First-principles data

Crystal	System	Method	Remark	Core-electron binding energy shift ΔCEBE of Ga 2p from the Ga mean in the defect-free film [eV]
non-crystalline InGaZnO₄ formed by cooling at 270 kelvin per picosecond	Ga atom (neighbours O at 1.86, 1.86, 1.87, 2.16 and 2.18 Å; nearest metal In at 3.02 Å), non-defective cell, melt-quench realization 5	HSE06 ΔSCF on r2SCAN geometries	not checked against measurements; a learned potential made the glass	0.32